Computed values

Task: estimate the r2SCAN ΔSCF on r2SCAN+rVV10 geometries result for a surface Co atom (bonded to 9 Co, and to N of the adsorbate; 0.2 Å above the adsorbate-free surface's top heavy atom) beside intact adsorbed 1,2,4-triazole on clean Co(0001) surface (θ = 1.19 nm⁻²) (remark: its lab check passed, but had no case like this; about the mean of a spin-split line).
Answer: core-level Co 2p3/2 binding-energy shift (relative to the substrate's own line) -0.05 eV, initial-state part of the Co 2p3/2 shift (relative to the substrate's own line) -0.17 eV and final-state (screening) part of the Co 2p3/2 shift (relative to the substrate's own line) 0.12 eV